## OH-terminated amorphous SiO2 (4.1 OH nm⁻²), band of the rock of CH3 bonded to N (mixed with the antisymmetric N-C stretch of CH3 bonded to N; the 2nd highest in wavenumber of 4 such; 2 modes per cell) at the reacting site before the step O-H* + O-SiMe2(NMe2)* → (O)2SiMe2* + HNMe2 (earlier: SiMe2(NMe2)2 binds at O-H and loses NMe2 as HNMe2), slab model with a cell area of 1.5 nm²
r²SCAN+rVV10 results
remark: such values missed their lab check in r2SCAN+rVV10; one small patch, and a learned potential made the glass
harmonic wavenumber (intensity-weighted mean): 1170 cm-1
harmonic wavenumber with D in place of H: 1033 cm-1

## interstitial O near the interface of SiO2 on Si(111), 0.7 Å into the Si from interface 1, bonded to 2 Si at charge 0, bonded to 2 Si at charge -2
HSE results
remark: one site in one model; its rebonding leaves an atom further out short of a bond
net spin moment (charge state -2): 0.00 μB
length of the O atom's shortest bond, to Si (charge state -2): 1.679 Å
intrinsic atomic orbital (IAO) charge of the O atom (charge state -2): -0.95 e

## amorphous Ta2O5 with 4.7 OH per nm², reaction O-Zr(NEtMe)3* + H2O → O-Zr(NEtMe)2(OH)* + HNEtMe (co-reactant's ligand exchange; following O-H* + Zr(NEtMe)4 → O-Zr(NEtMe)3* + HNEtMe; the grafted Zr is bonded to one O and one OH of the surface), 1.27 nm² cell
r²SCAN+rVV10 results
remark: one patch of a glass that a learned potential made
zero-point correction to the adsorption energy before reaction: 0.07 eV

## gas-phase oxidative addition Ir(MeCp) + H2S → IrH(MeCp)(SH)
CCSD(T)//ωB97X-D3(BJ) results
remark: the same calculation in ωB97M-V missed its lab check on transition metals' reaction enthalpies; strong spin-orbit coupling is left out
reaction enthalpy at 298 K: -381.3 kJ/mol

## Cu(111) with 9.1 nm⁻² of Cl added to the clean surface, one impact of a neutral 15 eV Ar atom, normal incidence, impact parameter 0.84 Å to Cl (1.6 Å above the top) and 0.17 Å to Cu (0.4 Å below the top), slab at 0 K
r²SCAN molecular dynamics results
remark: not checked against measurements; the adsorbed layer starts crowded, so much of this may come from its strain's release; a longer run might end differently; one trajectory, not a mean
number of the slab's bonds left broken (between the atoms that remain, after relaxing): 19
number of new bonds in the slab (between the atoms that remain, after relaxing): 21

## rutile MgF2 [P42/mnm], Ce on Mg's site
DD-RSH-CAM results
remark: this charge state isn't settled
distance from the Ce atom to its nearest neighbour, F (charge +2): 2.11 Å
displacement of the Ce atom from the lattice site (charge +2): 0.27 Å
distance from the Ce atom to its nearest neighbour, F (charge +1): 2.24 Å
displacement of the Ce atom from the lattice site (charge +1): 0.04 Å
distance from the Ce atom to its nearest neighbour, F (charge 0): 2.28 Å
displacement of the Ce atom from the lattice site (charge 0): 0.00 Å

## amorphous multicomponent oxide with In, Ga and Zn cations in a mole ratio of 3:2:1, O atom (bonded to 2 In, 1 Ga and 1 Zn; 3.29 Å from the defect) at an O vacancy (charge 0; the missing O was bonded to 1 In, 2 Ga and 1 Zn; nearest metals In at 1.6 Å, Ga at 1.6 Å, Ga at 2.7 Å, Zn at 3.1 Å and Ga at 3.2 Å)
r²SCAN results
remark: such values missed their lab check; a learned potential made the glass; the structure isn't a minimum in HSE06
quadrupole coupling C_Q of ¹⁷O: 3.82 MHz
field-gradient asymmetry η: 0.17

## antipolar o-HfO2 (Pbca) doped with 6.25 cat.% Gd and with F on 3.12% of the anion sites, fully relaxed Hf30Gd2O62F2 supercell, one special quasi-random structure
GGA-PBEsol results
remark: not checked against measurements
shortest edge of the pseudocubic cell: 5.015 Å
middle edge of the pseudocubic cell: 5.077 Å
longest edge of the pseudocubic cell: 5.240 Å

## aqueous conversion of [WO2(C2H2O3)(OH)2]²⁻ (distorted octahedral, singlet, ligand bound by 1 alcohol O and 1 carboxyl O) to [WO3(C2H2O3)(H2O)]²⁻ (octahedral, singlet, ligand bound by 1 alcohol O and 1 carboxyl O), balanced by liquid water; ligand, in any protonation state: glycolate
LC-ωPBE-D3(BJ)/SMD//B3LYP-D4 with no outer waters results
remark: not checked against measurements
standard Gibbs energy change at 25 °C: 9.5 kJ/mol

## unpassivated clean AlN(10-10) surface, reaction H2O(g) → OH* + H* (dissociative adsorption; OH goes to the Al atom and H to the N atom) at two top atoms that face each other across a trough (bare Al and bare N), 1.23 nm² simulation cell
r²SCAN+rVV10 results
remark: not checked against measurements
reaction energy (from the separated reactants to the product): -2.86 eV

## amorphous multicomponent oxide with In, Ga and Zn cations in a mole ratio of 2:1:3, In atom (bonded to 6 O; 2.82 Å from the defect) at interstitial H (charge -1; as a hydroxyl; nearest metals Zn at 2.3 Å, In at 2.5 Å, Zn at 2.6 Å, In at 2.8 Å and In at 2.8 Å)
r²SCAN results
remark: not checked against measurements; a learned potential made the glass; it may ionize in a larger cell; metals trap two of the electrons, and in HSE06 such forms are almost never as stable as charge +1; without the cell's charged background, about 0.2 eV higher per unit of positive charge; with the core hole its sign may differ
initial-state In 1s binding-energy shift (relative to its element's mean in the defect-free film): -0.65 eV
initial-state In 1s binding-energy shift (relative to the same atom without the defect): 0.10 eV

## amorphous SiOCN network in which 11% of the atoms are hydrogen (simulation cell Si40O40N18C10H14), reaction Si-C + CH3OH → Si-OCH3 + H-C of one molecule with one Si-C bond, one typical site, d(Si–C) = 1.88 Å, ∠Si–C–X = 106°, 106° and 129° to this bond, attacked Si coordination 2 O + 1 N + 1 C, leaving C coordination 2 H + 2 Si
PBE0-D3(BJ) on r²SCAN+rVV10 geometries results
remark: the same calculation in r2SCAN+rVV10 missed its lab check on reaction energies; the glass is a bond-switching model
reaction energy (from the free gas and the empty glass, negative if favourable): 0.30 eV

## TiN [Fm-3m], ordered alloy with Ir on 1 of 8 Ti sites, neutral Ti7IrN8 cell of symmetry Fm-3m
r²SCAN results
mean lattice constant a (of the host's cell): 4.251 Å

## exchange reaction SiHCl(CH3)2(g) + Al(CH3)3(g) → SiH(CH3)3(g) + Al(CH3)2Cl(g)
PW6B95-D3(BJ)//ωB97X-D3(BJ) results
remark: not checked against measurements
reaction enthalpy at 298 K: -66.2 kJ/mol

## Pca2_1 ZrO2:(Y,Gd) with 3.12% Y and 3.12% Gd on the cation sublattice and 1.56% charge-compensating V_O on the O sublattice, no applied stress, one quasirandom Zr30YGdO63 supercell, single-domain homogeneous reversal, Pbcm-mediated, O crossing from one side of the cation planes to the other
GGA-PBEsol results
remark: the same calculation in r2SCAN+rVV10 missed its lab check; real films switch at far lower fields
intrinsic coercive field from the path's steepest slope (forward): 15.5 MV/cm
intrinsic coercive field from the path's steepest slope (backward): 14.7 MV/cm

## 3C-SiC [F-43m], Mn on Si's site, 3C polytype, charge 0, spin 3/2, about Cs symmetry, nucleus: C with 3 Si at 1.85 to 1.89 Å and 1 Mn at 1.97 Å, 1.97 Å from the atom with the most spin
HSE results
principal ¹³C hyperfine value (smallest in size): -13.3 MHz
principal ¹³C hyperfine value (middle in size): -16.2 MHz
principal ¹³C hyperfine value (largest in size): -25.0 MHz
core-polarization part of the isotropic ¹³C hyperfine coupling: 5.59 MHz

## product complex of the gas-phase protolysis Co(acac)2 + HI → Co(acac)I + Hacac, quartet; Hacac: acetylacetone (enol), acac: acetylacetonate
ωB97X-D3(BJ) results
H-O distance (bond that the reaction forms): 1.00 Å
H-O Mayer bond order (bond that the reaction forms): 0.90

## NbAl3 [I4/mmm], D022 structure, in biaxial tension in (001), equal strains in the plane, free along its normal
GGA-PBEsol results
mean in-plane true stress (at 0.8% biaxial strain): 2.62 GPa
mean in-plane true stress (at 2% biaxial strain): 6.16 GPa
mean in-plane true stress (at 4% biaxial strain): 11.1 GPa
mean in-plane true stress (at 6% biaxial strain): 15.1 GPa
mean in-plane true stress (at 8% biaxial strain): 18.2 GPa
mean in-plane true stress (at 10% biaxial strain): 20.6 GPa

## HfF4 (100) surface, reaction Hf(SCH3)3* + F* + CH3SH(g) → Hf(SCH3)4* + HF(g) at a top Hf atom (originally bonded to 6 F), in-plane supercell area: 1.52 nm2
ωB97M-V//r²SCAN+rVV10 results
remark: not checked against measurements; a state may be metastable
reaction energy of the ligand's uptake: 1.17 eV

## a-In-Ga-O (cation ratio In:Ga = 1:5), Ga atom (bonded to 4 O; 2.31 Å from the defect) at an O vacancy holding two H (charge +2; as one H on metal and a hydroxyl; the missing O was bonded to 3 Ga; nearest metals Ga at 1.9 Å, Ga at 2.2 Å, Ga at 2.3 Å, In at 3.5 Å and Ga at 3.7 Å)
r²SCAN results
remark: not checked against measurements; a learned potential made the glass; without the cell's charged background, about 0.2 eV higher per unit of positive charge; with the core hole its sign may differ
initial-state Ga 1s binding-energy shift (relative to its element's mean in the defect-free film): 0.27 eV
initial-state Ga 1s binding-energy shift (relative to the same atom without the defect): 0.35 eV

## polar orthorhombic HfO2 [Pca21, No. 29], complex of oxygen-site carbon and oxygen-site carbon, charge -1, spin 1/2, on the O site with 4 Hf at a mean 2.18 Å and the O site with 4 Hf at a mean 2.18 Å, about C1 symmetry, nucleus: Hf with 6 O at 2.05 to 2.42 Å and 1 C at 2.52 Å, 2.52 Å from the atom with the most spin
r²SCAN on HSE06 geometries results
remark: the electron may be partly the host's own
net spin on the atom (in its Voronoi cell): 0.055 electrons

## reaction Ru(tmm)* → Ru* + tmm* on Al/Ru-terminated RuAl(110), tmm: trimethylenemethane
rev-vdW-DF2 results
Ru-C distance in the transition state (breaking bond): 2.64 Å
magnitude of the transition state's imaginary frequency (rigid slab): 162 cm-1
net Bader charge on the adsorbate in the transition state: -1.05 e
zero-point correction to the forward barrier: 0.00 eV

## interstitial Y in amorphous La2O3, E_F at midgap
DD-PBE0 on r²SCAN geometries results
remark: not checked against measurements; a learned potential made the glass
most stable charge state: 3 e

## amorphous In-Zn oxide (In:Zn = 1:1), defect-free
HSE06 on r²SCAN geometries results
remark: such values missed their lab check; a learned potential made the glass
mean size of the quadrupole coupling C_Q of ⁶⁷Zn (highest of 7 quenched samples): 23.2 MHz
scatter (1σ) of the mean size of the quadrupole coupling C_Q of ⁶⁷Zn (over 7 quenched samples): 1.4 MHz

## Os [P63/mmc, No. 194], under uniaxial tension along [2-1-10], all other stress components relaxed
RPBE results
remark: the same calculation in r2SCAN missed its lab check
ideal tensile strength (first peak of the true stress): 36.1 GPa

## sphalerite-type AlN with Li and V occupying 8.33% and 8.33% of the cation sublattice, respectively, fully relaxed Al40Li4V4N48 supercell, one special quasi-random structure
r²SCAN+rVV10 results
remark: an electronic state is unsure
mean Bader charge of Al: 2.49 e
mean Bader charge of V: 1.98 e
mean Bader charge of Li: 0.87 e
mean Bader charge of N: -2.31 e

## melt-quenched amorphous InGaZnO4 (quench rate 3 K/ps), O atom (bonded to 3 In and 1 Zn; 3.88 Å from the defect) at an O vacancy (charge +2; the missing O was bonded to 1 Ga and 2 Zn; nearest metals Zn at 2.2 Å, Ga at 2.7 Å, Zn at 2.8 Å, Zn at 3.0 Å and Ga at 3.5 Å)
LAK on r²SCAN geometries results
remark: such values missed their lab check; a learned potential made the glass; includes a lasting rearrangement of the glass; the sign means little, as η is near 1
quadrupole coupling C_Q of ¹⁷O: -1.58 MHz

## Al(acac)(CH3)* → Al(CH3)* + acac* on Pt(111), acac: acetylacetonate
optB88-vdW//rev-vdW-DF2 results
remark: this method puts whole depositions too far uphill
reaction energy (each species adsorbed separately): 1.37 eV

## β-Si3N4 [P63/m], C on Si's site next to Ge on Si's site, charge +1, spin 1/2, about C1 symmetry, nucleus: N with 2 Si at 1.73 to 1.74 Å and 1 Ge at 1.82 Å, 2.74 Å from the atom with the most spin
HSE results
net p spin on the atom (in its PAW sphere): 0.059 electrons

## ordered In0.5Al0.5P [P-4m2, No. 115], oxygen interstitial
HSE results
distance from the O atom to its nearest neighbour, P (charge 0): 1.60 Å
distance from the O atom to its nearest neighbour, Al (charge -2): 1.83 Å

## monoclinic O2Zr, complex of zirconium-site tantalum and zirconium-site strontium, net charge -1 e
r²SCAN results
Bader charge of O (one atom 3.2 Å from the defect's centre): -1.34 e
Bader charge of O (one atom 3.3 Å from the defect's centre): -1.36 e
Bader charge of O (one atom 3.4 Å from the defect's centre): -1.33 e
Bader charge of O (one atom 3.6 Å from the defect's centre): -1.35 e
Bader charge of Zr (one atom 3.7 Å from the defect's centre): 2.63 e
Bader charge of O (one atom 3.8 Å from the defect's centre): -1.34 e

## amorphous multicomponent oxide with In, Ga and Zn cations in a mole ratio of 4:1:1, O atom (bonded to 3 In and 1 Ga; 2.81 Å from the defect) at an O vacancy holding one H (charge -1; as H on metal; the missing O was bonded to 3 In; nearest metals In at 2.0 Å, In at 2.1 Å, In at 2.3 Å, In at 3.1 Å and In at 3.3 Å)
r²SCAN results
remark: not checked against measurements; a learned potential made the glass; metals trap two of the electrons, and in HSE06 such forms are almost never as stable as charge +1; includes a lasting rearrangement of the glass; without the cell's charged background, about 0.2 eV higher per unit of positive charge; with the core hole its sign may differ
initial-state O 1s binding-energy shift (relative to its element's mean in the defect-free film): 0.53 eV
initial-state O 1s binding-energy shift (relative to the same atom without the defect): 0.02 eV